Simulation summary

Bi4Pt3La3 (space group I-43d), neutral V(Pt) defect, 40-atom cell, chemical potentials of the pure elements
functional: r²SCAN
formation energy: 1.16 eV

InAl5SbAs4P (space group Cm)
functional: PBEsol
mean atomic volume: 24.1 Å^3/atom

bismuth bromide, atomically thin sheet
functional: WC
computed bandgap: 2.94 eV

Al3GaPAs3 (space group Pm)
functional: r²SCAN
mean atomic volume: 22.2 Å^3/atom